vapor-phase conversion of RhCl(CO)2 into RhH(NH2)Cl(CO)2 via NH3 oxidative addition by ωB97X-D3(BJ) → N···H separation in the product after cleavage of this bond 2.75 Å, MBO(N···H) for the cleaved bond in the product 0.04, newly formed Rh–N bond distance in the product 1.93 Å, Mayer bond order of the product's new rhodium–nitrogen bond 1.00, newly formed Rh–H bond distance in the product 1.51 Å, Mayer bond order of the product's new rhodium–hydrogen bond 0.91
vapor-phase conversion of CuCl into CuH(NH2)Cl via NH3 oxidative addition by ωB97X-D3(BJ) (remark: a species has a lower, rearranged form; a species is a high-lying triplet, not what would really form) → N···H separation in the product after cleavage of this bond 2.49 Å, MBO(N···H) for the cleaved bond in the product 0.03, newly formed Cu–N bond distance in the product 1.86 Å, Mayer bond order of the product's new copper–nitrogen bond 0.69, newly formed Cu–H bond distance in the product 1.56 Å, Mayer bond order of the product's new copper–hydrogen bond 0.76
gas-phase oxidative addition RhCp + NH3 → RhH(NH2)Cp by ωB97X-D3(BJ) → N···H separation in the product after cleavage of this bond 2.31 Å, MBO(N···H) for the cleaved bond in the product 0.07, newly formed Rh–N bond distance in the product 1.88 Å, Mayer bond order of the product's new rhodium–nitrogen bond 1.03, newly formed Rh–H bond distance in the product 1.56 Å, Mayer bond order of the product's new rhodium–hydrogen bond 0.88
reactant complex of the gas-phase oxidative addition CoCp(CO) + NH3 → CoH(NH2)Cp(CO), triplet by ωB97X-D3(BJ) → r_N–H (bond cleaved in the reaction) 1.01 Å, Mayer bond order of the N–H bond broken in the reaction 0.98, Co-N internuclear distance for the bond formed in going from reactants to products 2.20 Å, MBO of the Co–N bond that forms in the reaction 0.28, Co-H internuclear distance for the bond formed in going from reactants to products 2.67 Å, MBO of the Co–H bond that forms in the reaction 0.00
transition state of the gas-phase oxidative addition Rh(C2H4)(acac) + NH3 → RhH(C2H4)(acac)(NH2), singlet path; acac: acetylacetonate by ωB97X-D3(BJ) → N···H separation in the bond undergoing cleavage 1.66 Å, N–H Mayer BO (bond being broken) 0.35, r(Rh–N) for the bond being formed 2.00 Å, Mayer's bond order for the nascent rhodium-nitrogen bond 0.72, r(Rh–H) for the bond being formed 1.52 Å, Mayer's bond order for the nascent rhodium-hydrogen bond 0.69
the reactant complex of the gas-phase oxidative addition RhCl3 + NH3 → RhH(NH2)Cl3, singlet by ωB97X-D3(BJ) → r_N–H (bond cleaved in the reaction) 1.02 Å, Mayer bond order of the N–H bond broken in the reaction 0.94, Rh-N internuclear distance for the bond formed in going from reactants to products 1.96 Å, MBO of the Rh–N bond that forms in the reaction 0.80, Rh-H internuclear distance for the bond formed in going from reactants to products 2.46 Å, MBO of the Rh–H bond that forms in the reaction 0.03
vapor-phase conversion of RhH(CO)3 into RhH2(NH2)(CO)3 via NH3 oxidative addition by ωB97X-D3(BJ) → N···H separation in the product after cleavage of this bond 2.52 Å, MBO(N···H) for the cleaved bond in the product 0.03, newly formed Rh–N bond distance in the product 2.07 Å, Mayer bond order of the product's new rhodium–nitrogen bond 0.86, newly formed Rh–H bond distance in the product 1.56 Å, Mayer bond order of the product's new rhodium–hydrogen bond 0.86
the gas-phase oxidative addition Co(CO)3 + NH3 → CoH(NH2)(CO)3 by ωB97X-D3(BJ) (remark: a species has a lower, rearranged form) → N···H separation in the product after cleavage of this bond 2.21 Å, MBO(N···H) for the cleaved bond in the product 0.04, newly formed Co–N bond distance in the product 1.83 Å, Mayer bond order of the product's new cobalt–nitrogen bond 0.97, newly formed Co–H bond distance in the product 1.46 Å, Mayer bond order of the product's new cobalt–hydrogen bond 0.76
the transition state of the gas-phase oxidative addition Rh(Me-amd)(CO)2 + NH3 → RhH(Me-amd)(NH2)(CO)2, singlet path; Me-amd: N,N'-dimethylacetamidinate by ωB97X-D3(BJ) → N···H separation in the bond undergoing cleavage 1.54 Å, N–H Mayer BO (bond being broken) 0.25, r(Rh–N) for the bond being formed 2.05 Å, Mayer's bond order for the nascent rhodium-nitrogen bond 0.69, r(Rh–H) for the bond being formed 1.56 Å, Mayer's bond order for the nascent rhodium-hydrogen bond 0.69
reactant complex of the gas-phase oxidative addition Ir(C2H4)(acac) + NH3 → IrH(C2H4)(acac)(NH2), singlet; acac: acetylacetonate by ωB97X-D3(BJ) → r_N–H (bond cleaved in the reaction) 1.02 Å, Mayer bond order of the N–H bond broken in the reaction 0.95, Ir-N internuclear distance for the bond formed in going from reactants to products 2.08 Å, MBO of the Ir–N bond that forms in the reaction 0.60, Ir-H internuclear distance for the bond formed in going from reactants to products 2.58 Å, MBO of the Ir–H bond that forms in the reaction 0.00
initial complex formed between Mo(C6H6)(CO)2 and NH3 in the gas phase before the oxidative-addition step that yields MoH(C6H6)(NH2)(CO)2, singlet by ωB97X-D3(BJ) → r_N–H (bond cleaved in the reaction) 1.01 Å, Mayer bond order of the N–H bond broken in the reaction 0.97, Mo-N internuclear distance for the bond formed in going from reactants to products 2.29 Å, MBO of the Mo–N bond that forms in the reaction 0.37, Mo-H internuclear distance for the bond formed in going from reactants to products 2.81 Å, MBO of the Mo–H bond that forms in the reaction 0.00
the gas-phase oxidative addition Ru(cod)(CO)2 + NH3 → RuH(NH2)(cod)(CO)2, cod: 1,5-cyclooctadiene by ωB97X-D3(BJ) → N···H separation in the product after cleavage of this bond 2.50 Å, MBO(N···H) for the cleaved bond in the product 0.00, newly formed Ru–N bond distance in the product 2.09 Å, Mayer bond order of the product's new ruthenium–nitrogen bond 0.91, newly formed Ru–H bond distance in the product 1.62 Å, Mayer bond order of the product's new ruthenium–hydrogen bond 0.78
vapor-phase conversion of Ru(CH2CHCHCH2)(CO)2 into RuH(CH2CHCHCH2)(NH2)(CO)2 via NH3 oxidative addition by ωB97X-D3(BJ) (remark: a species has a lower, rearranged form) → N···H separation in the product after cleavage of this bond 2.51 Å, MBO(N···H) for the cleaved bond in the product 0.00, newly formed Ru–N bond distance in the product 2.14 Å, Mayer bond order of the product's new ruthenium–nitrogen bond 0.73, newly formed Ru–H bond distance in the product 1.58 Å, Mayer bond order of the product's new ruthenium–hydrogen bond 0.87
gaseous NHCl2⁺, doublet, cation of: dichloroamine by ωB97X-D3(BJ) → N–H separation 1.023 Å, N(center)–Cl(ligand) distance 1.620 Å, bond angle ∠(Cl–N–Cl) 123 °, Cl–N–H valence angle 118 °
gas-phase oxidative addition Pt(acac)2 + NH3 → PtH(acac)2(NH2), acac: acetylacetonate by ωB97X-D3(BJ) (remark: a species has a lower, rearranged form) → N···H separation in the product after cleavage of this bond 2.52 Å, MBO(N···H) for the cleaved bond in the product 0.00, newly formed Pt–N bond distance in the product 1.98 Å, Mayer bond order of the product's new platinum–nitrogen bond 0.97, newly formed Pt–H bond distance in the product 1.53 Å, Mayer bond order of the product's new platinum–hydrogen bond 0.93
reactant complex of the gas-phase oxidative addition MoCp(CO)(NO) + NH3 → MoH(NH2)Cp(CO)(NO), singlet by ωB97X-D3(BJ) → r_N–H (bond cleaved in the reaction) 1.01 Å, Mayer bond order of the N–H bond broken in the reaction 0.97, Mo-N internuclear distance for the bond formed in going from reactants to products 2.26 Å, MBO of the Mo–N bond that forms in the reaction 0.40, Mo-H internuclear distance for the bond formed in going from reactants to products 2.73 Å, MBO of the Mo–H bond that forms in the reaction 0.00
gas-phase oxidative addition MoCp(CO)(NO) + NH3 → MoH(NH2)Cp(CO)(NO) by ωB97X-D3(BJ) → N···H separation in the product after cleavage of this bond 3.57 Å, MBO(N···H) for the cleaved bond in the product 0.00, newly formed Mo–N bond distance in the product 2.10 Å, Mayer bond order of the product's new molybdenum–nitrogen bond 0.97, newly formed Mo–H bond distance in the product 1.69 Å, Mayer bond order of the product's new molybdenum–hydrogen bond 0.78